[hybrid DFT (HSE06)] La-Au-Zn-Ga compound LaAuZnGa2 in I-4m2: mean density of states in a window of roughly ±0.2 eV centred on E_F = 0.310 states/eV per atom, Hill shear modulus = 49.29 GPa, VRH Young's modulus = 124.3 GPa, C11 = 155.8 GPa, C12 = 33.28 GPa, C13 = 66.32 GPa
[DFT-PBEsol] AlB2N3 in I-4m2, under an applied pressure of 12 GPa (remark: without LO-TO splitting): ω_max(Γ) = 1142 1/cm
[evGW0@r2SCAN] indium aluminum nitride InAlN2 in R3m, under biaxial strain of -1.5% in the (10-10) plane: theoretical band gap = 2.12 eV; vs experiment: Al0.5In0.5N (alloy, wurtzite, P63mc): optical gap 2.56 eV (film, sputtered on sapphire, degenerate n-type 10^20-10^21 cm-3, Burstein-Moss shifted)
[HISS+SOC] Li4PRb2Sb in Pmm2, constrained to the Cs2Li4PSb lattice: theoretical band gap = 1.09 eV